Calculated properties

MACE-MPA-0 (machine-learned potential) gives PdRuSi (P-62m) (-1% biaxial strain in the (0001) plane) an elastic strain energy of 1.551 meV per atom and an average in-plane stress (σxx + σyy)/2 (tensile > 0) of -1.860 GPa.
DFT-PBEsol predicts that Cu2In2S3Se (C2) has a lowest Γ-point phonon frequency excluding acoustic modes (imaginary reported as negative) of 66.47 cm⁻¹.
DFT (LDA) predicts that SnCdO2 (P4mm) (under 1.5 GPa pressure) has a V/N of 15.4 Å³/atom.
PET-MAD-S 1.6 (machine-learned potential) gives Na8Li3InPb4 (P-6m2) a shear modulus (VRH average) of 6.68 GPa, a VRH Young's modulus of 17.88 GPa, an elastic modulus C11 of 27.75 GPa, an elastic modulus C12 of 21.00 GPa, an elastic modulus C13 of 9.19 GPa and an elastic modulus C33 of 33.15 GPa.